tetragonal LaTaOs₄Ge₃ (No. 107) by DFT-r2SCAN → bulk modulus 185 GPa
trigonal ordered MnI₁.₅Br₀.₅ (No. 156) by DFT-HSE06 → narrowing of the HSE06 gap on aligning the spins 0.03 eV, HSE06 gap with parallel spins 3.02 eV
cubic Rb₂LuIO₆ (No. 225) by DD-r2SCANH with spin-orbit coupling → calculated band gap 5.07 eV
rhombohedral SnP₂Se₆ (No. 146) by an optimally tuned hybrid (PBE-based, with a spin-orbit correction) → calculated excess of the least direct gap over the band gap, by the optimally tuned hybrid 0.15 eV
monoclinic KFeO₂ (No. 15) by r2SCAN+U → calculated least direct gap 2.91 eV
tetragonal BaSrMo₂O₆ (No. 123), ISPIN = 1 by DFT-r2SCAN → density 6.63 g/cm³, cohesive energy 5.83 eV/atom, states at Fermi level 0.372 per eV per atom
Ta10V2O7 (Cmmm) by DFT-PBE → volume 13.4 Å³ per atom
monoclinic Fe₇NiN₂ (No. 12) by DFT-r2SCAN → energy of formation -0.06 eV per atom